{"compound": "CHCHCHCHCH* dissociation into CHCHCH* and C2H2* on the Al/Rh-terminated RhAl(110) surface", "method": "harmonic transition-state theory on rev-vdW-DF2", "remark": "this method missed its lab check on barriers", "base-10 logarithm of the forward reaction rate constant in s⁻¹ at 200 °C": 3.6, "base-10 logarithm of the forward reaction rate constant in s⁻¹ at 300 °C": 5.4, "base-10 logarithm of the forward reaction rate constant in s⁻¹ at 400 °C": 6.6, "log10 kb (s⁻¹ per site, unit coverages) at 300 °C": 5.0}
{"compound": "In-Ga-Zn oxide (amorphous, 5:1:3 metal atomic ratio)", "system": "O atom (bonded to 3 In and 1 Zn; to 3 In without the defect; 3.87 Å from the defect) at interstitial H (charge +1; as a hydroxyl; nearest metals Zn at 2.4 Å, In at 2.6 Å, Ga at 2.6 Å, In at 2.8 Å and In at 3.1 Å)", "method": "r²SCAN", "remark": "such values missed their lab check; a learned potential made the glass; the sign means little, as η is near 1", "electric quadrupole coupling constant C_Q of the O-17 nucleus [MHz]": -2.61, "ηQ": 0.93}
{"compound": "am-In2O3", "system": "In atom (bonded to 6 O; 3.56 Å from the defect) at interstitial H (charge -1; as H on metal; nearest metals In at 1.8 Å, In at 2.0 Å, In at 3.1 Å, In at 3.4 Å and In at 3.4 Å)", "method": "HSE06 on r2SCAN geometries", "remark": "such values missed their lab check, which had only other elements; a learned potential made the glass; usually not the lowest form at this charge; includes a lasting rearrangement of the glass; the sign means little, as η is near 1", "¹¹⁵In quadrupolar coupling constant C_Q [MHz]": 141}
{"compound": "zinc-blende SiC", "system": "iodine on the carbon site", "method": "DD-RSH-CAM + a hydrogenic model with r2SCAN's band mass", "transition level ε(+/0) measured from the VBM [eV]": 2.40, "donor ionization energy (+/0) [eV]": 0.04}